Within r2SCAN, monoclinic Zn₂MnTa₂O₈ [C2/c, #15] is found to have a density of 7.52 g/cm³, an energy above competing phases of 8 meV/atom and a cohesive energy of 5.95 eV/atom. Within PBEsol, ErCu2In [Fm-3m] is found to have a density of 9.96 g/cm³, an energy above competing phases of 30 meV/atom and a states at Fermi level of 0.34 per eV per atom.